CrVO3 (R3c) by r2SCAN+U -> D_calc 5.05 g/cm3, energy relative to competing phases 8 meV/atom
GeSi2O2 (P1) by r2SCAN meta-GGA -> calculated bandgap 0.71 eV
Mn2TiTcO6 (Pc) by r2SCAN+U -> bulk modulus B 193 GPa
VAg2As2 (C2/m) by r2SCAN+rVV10 (remark: the magnetic order is undecided) -> net magnetization 0.01 μB/atom
Co4NiRh (P-6), double counting: fixed, bands: r2scan, kelvin: 600 by r2SCAN+DMFT at 600 K with a fixed double counting -> magnetic-ion share of the DMFT DOS at the gap edge where that share is smaller (0 if gapless or if a wide band sets the gap) 0.00 %
MgPtGa (P63/mmc) by the relaxation of a second structure type (r2SCAN) -> calculated Eg^KS(half-Heusler) − Eg^KS(initial phase) 0.00 eV, volumetric change ΔV/V on adopting the C1_b (half-Heusler) structure 14.4 %
GaVO4 (gallium vanadate) (I-4), (110)-oriented surface by r2SCAN meta-GGA (remark: may be polar) -> surface formation energy 0.86 J/m²
Pd3Te2 (R32) by r2SCAN, harmonic -> r2SCAN wavenumber of the lowest Γ-point optical phonon (negative when imaginary) 107 1/cm, maximum Γ-point phonon frequency ω_max (r²SCAN, no non-analytic term correction) 194 1/cm, lowest r2SCAN vibrational frequency among modes that double the unit cell (negative for an imaginary mode) 51 1/cm, most negative vibrational frequency with the r2SCAN meta-GGA (0 if all frequencies are real) 0 1/cm, ω_max (r2SCAN) 198 1/cm, r²SCAN mean phonon frequency 128 1/cm
MgAl2SiO6 (Cmcm) by r2SCAN meta-GGA -> heat of formation -3.14 eV per atom
BaRh4Si4 (I4/m) by r2SCAN meta-GGA -> net magnetization 0.00 μB/atom
V3MnFe2C (Fd-3m) by DFT (PBEsol) -> heat of formation -0.31 eV per atom
Sc2Mn3Co (Cmcm) by r2SCAN meta-GGA -> maximum local magnetic moment 3.43 μB, μ_0M_s 0.30 T, absolute spin polarisation at the Fermi level 15 %, energy by which FM order is favored over the best competing order -99 meV per magnetic atom
(110)-oriented Ba8Ta9O27 surface (P4/mmm) by r2SCAN meta-GGA -> surface formation energy 1.15 J/m²
Mg3VO4 (R-3m) by r2SCAN+U -> shear modulus 128 GPa, elastic modulus (E) 307 GPa
NaLi4Sc6Cr3O6(CO3)10 (P-1) by r2SCAN meta-GGA -> heat of formation -2.32 eV per atom
RhZrTe4 (P21/m) by r2SCAN+rVV10 -> net magnetization 0.00 μB/atom
LaFeGeH (P4/nmm) by DFT (PBEsol) -> maximum local magnetic moment 1.35 μB, μ_0M_s 0.00 T, absolute spin polarisation at the Fermi level 0.00 %, energy by which FM order is favored over the best competing order -44 meV per magnetic atom
LiFe2N2 (P-4m2) by r2SCAN meta-GGA -> heat of formation -0.09 eV per atom
AlTiTaO6 (P321) by HSE06 hybrid DFT -> calculated minimum direct band gap 4.56 eV, calculated electronic band gap Eg with SOC included 4.50 eV
Bi2Sc4Se9 (C2/m) by r2SCAN+rVV10 -> net magnetization 0.00 μB/atom
NbV2O6 (P1) by r2SCAN+U -> bulk modulus B 150 GPa
Si(SO4)2 (R-3) by r2SCAN+rVV10 -> calculated bandgap 6.61 eV
Mn3Si6O16 (P-1) by r2SCAN+U+rVV10 -> volume per atom 12.4 Å3/atom
(911)-oriented Zn2SnSb2 surface (C2/m) by r2SCAN+rVV10 -> surface formation energy 0.64 J/m²